Fe1 N2 (010) surface (Pnnm, No. 58), d_slab = 4.6 Å
functional: DFT-r2SCAN
surface energy σ: 0.70 J/m²